Computed values

Calculations on wurtzite-type GaN with chromium substituted on 8.33% of the cation sites (σ = 0, single SQS configuration, Ga₄₄Cr₄N₄₈) with r2SCAN meta-GGA (remark: not checked against measurements) yield a unit-cell parameter a of 3.191 angstrom and a cell length c of 5.183 angstrom.